First-principles data

compound; space group; system; method; density of states within about 0.2 eV of the Fermi level [states/eV per atom]
Mo₄V₃(100) slab; #139; 4.6 Å film; r2SCAN; 1.069